Crystal	Symmetry	Case	Functional	Remark	Result
Hf3ZrO8	P-4m2	+3% biaxial strain in the (110) plane	DFT-PBEsol	-	hole mass (harmonic mean over directions) 1.253 m_e
SnGe	R-3m	-	DFT-PBEsol	-	volume 28.8 Å³ per atom
WMoSe4	P-6m2	+1.2% biaxial strain parallel to (0001)	DFT (LDA)	without LO-TO splitting	highest zone-center phonon frequency 346 cm⁻¹
MoSSe	-	nanosheet, isotropic in-plane strain of -1%	DFT-PBEsol	doubtful	ionization potential 5.40 eV
TiNbO4	Cmmm	-	DFT-PBEsol	doubtful: it includes the strain energy of another functional's geometry	energy relative to the P-421m structure -9.01 meV/atom
Zn5SSe3Te	Imm2	+1.6% biaxial strain parallel to (001)	DFT-PBE	-	longest distance from Se to its first shell of neighbours 2.505 Å; strain normal to the (001) plane -1.835 %
La4NiOS6	P63mc	-	HSEsol	-	calculated band gap 2.45 eV
BaAl2HfO6	P4/mmm	at 10 gigapascals	revTPSS	doubtful	hole mass (harmonic mean over directions) 1.760 m_e
HgPtSb	P4/nmm	at 1.5 gigapascals	DFT-r2SCAN	-	volume 20.5 Å³ per atom
AuC6	P6/mmm	at 6 gigapascals	r2SCAN+SOC	-	volume 11.1 Å³ per atom
Ge3C	P3m1	-	WC	doubtful: it includes the strain energy of another functional's geometry	formation energy 0.53 eV per atom
Y2FeCo3B4	C222	uniaxial strain ε = +1.2% along [001]	vdW-DF	-	volume 12.5 Å³ per atom